First-principles data

r²SCAN gives O at the Ir(111)/TiN(111) coincidence interface with Ti-terminated TiN (area per solute 1.02 nm², supercell with 16:13 surface cells, rotation angle 13.9°, in-plane strains in TiN of 0.8% and 0.8%) (remark: not checked against measurements; an idealized interface, with no sites tried inside the TiN; the conductor would break within itself first) a free-surface segregation energy of a solute from a substitutional site in bulk Ir to the Ir fracture surface (negative if bound) of -3.75 eV.